First-principles data

* CuNiTe2O6 [P2_1/c]: r²SCAN+U ρ 6.58 g/cm3
* WVAgO6 [Cm]: hybrid DFT (HSE06) computed minimum direct band gap 2.74 eV
* TaAg2KS4 [Ama2], start: r²SCAN: GW (G0W0@r²SCAN) computed band gap Eg 3.36 eV
* Be3CoMn2 [P6_3/mmc]: DFT (r2SCAN) ρ 5.50 g/cm3, atomization energy per atom 3.98 eV per atom, Fermi-level density of states 0.28 per eV per atom